crystal	symmetry	functional	remark	formation energy from the elements [eV atom⁻¹]	expt.
rhombohedral TaV$_2$MoO$_6$	R3	PBEsol	doubtful	-2.2	-
tetragonal AgCu$_2$GaTe$_4$	I-42m	SevenNet-0 (machine-learned potential)	-	-0.2	-
NiTa2O6	Cmmm	r2SCAN	not the ground state	-2.7	-
monoclinic CoNiHf$_3$Si$_4$	Cm	PBEsol	-	-0.8	-
orthorhombic Ti$_3$Pt$_2$NiSi$_3$	Imm2	PBEsol	-	-0.9	-
trigonal MgPb$_3$Sn$_2$Se$_6$	P3m1	PET-OMat-S (machine-learned potential)	-	-0.6	-
tetragonal Ag$_2$HgGeS$_4$	I-42m	r2SCAN	-	-0.3	-
trigonal MoVSeTe$_3$	P3m1	HSE06	doubtful: it includes the strain energy of another functional's geometry	-0.5	-
rhombohedral In$_6$AlSb$_7$	R3	SevenNet-0+D3(BJ) (machine-learned potential)	-	0.0	-
MgInH5	Immm	r2SCAN	-	0.1	-
W4PdGaS8	F-43m	HSE06	-	-0.6	-
monoclinic RbTaI$_6$	C2/m	r2SCAN+D3(BJ)	-	-1.1	-
orthorhombic In$_7$AlSb$_8$	Pmm2	r2SCAN-L	doubtful: it includes the strain energy of another functional's geometry	0.0	-
monoclinic Sn$_4$PbHgSe$_6$	C2/m	TPSS	-	-0.4	-
trigonal Ta$_2$VSiC$_4$	P3m1	r2SCAN	-	-0.1	-
orthorhombic Ag$_2$Se$_3$	Fdd2	HSE06	doubtful: it includes the strain energy of another functional's geometry	0.0	-
cubic PuPt$_2$	Fd-3m	LDA	-	-0.9	formation enthalpy = -190 kJ/mol, or -0.656 eV/atom (298 K, Knudsen effusion mass spectrometry)
orthorhombic Ti$_4$Ir$_2$Si$_3$Ge	Amm2	r2SCAN	-	-0.9	-
orthorhombic Ti$_3$CrN$_2$	Imma	SevenNet-l3i5 (machine-learned potential)	-	-1.1	-
Cd7BeSeTe7	R3m	HSE06	doubtful: it includes the strain energy of another functional's geometry	-0.5	-
tetragonal Ru$_2$CoPt$_4$Al	P4/mmm	PBEsol	not the ground state	-0.2	-
tetragonal Ba$_3$Mg$_4$La	P4/mmm	PET-OMat-S (machine-learned potential)	-	-0.1	-
triclinic Sr$_2$IrBiO$_6$	P-1	MACE-MPA-0 (machine-learned potential)	not the ground state	-1.9	-
SrLaF5	C2/c	BLYP	doubtful: it includes the strain energy of another functional's geometry	-4.2	-